Computed values

DFT-r2SCAN predicts that Lu<sub>2</sub>Mo<sub>4</sub>O<sub>15</sub> (No. 14) has a volume of 15 Å³ per atom.
DFT-r2SCAN predicts that EuThGe<sub>2</sub>O<sub>7</sub> (No. 5) has an electrons per atom (filled shells, Th 5f) of 0.6, a band centre from the Fermi level (filled shells, Th 5f) of -5.91 eV, an electrons per atom (filled shells, Ge 4s) of 0.5, a band centre from the Fermi level (filled shells, Ge 4s) of -10.99 eV, an electrons per atom (filled shells, Ge 4p) of 1.0 and a band centre from the Fermi level (filled shells, Ge 4p) of -8.00 eV.
r2SCAN+rVV10 predicts that NbSeS (No. 160) has a nearest neighbours (Nb–S) of 2.47 Å and a nearest neighbours (Nb–Se) of 2.61 Å.
r2SCAN+rVV10 gives CeLi2Rb2Se4 (C2/m) an electron density of states mass of 29 m_e, an effective density of conduction states at 300 K of 4e+21 per cm³, a distance to the next conduction band of 0.00 eV, a hole mass of 2.5 m_e, a hole density of states mass of 4.7 m_e and an effective density of valence states at 300 K of 2.6e+20 per cm³.
r2SCAN+rVV10 predicts that C20H12FeN8Pd (P-1) has a formation energy of 0.1 eV per atom.
DFT-r2SCAN predicts that Mg<sub>6</sub>Ir (No. 63) has a wavelength (dip in reflectance) of 530 nm and a reflectance (dip in reflectance) of 63 %.
DFT-r2SCAN predicts that Y2MgRh4Ge3 (P-4m2) has an interband ε2 (3 eV) of 10 and an interband ε2 (5 eV) of 6.2.
r2SCAN+rVV10 gives Cs3La2CeSe6 (C2/m) an electrons per atom (filled shells, Cs 5p) of 6.0, a band centre from the valence band top (filled shells, Cs 5p) of -9.35 eV, an electrons per atom (filled shells, La 5d) of 1.7, an electrons per atom (filled shells, La 4f) of 0.2, a band centre from the valence band top (filled shells, La 4f) of -2.02 eV and an electrons per atom (filled shells, Ce 5d) of 1.7.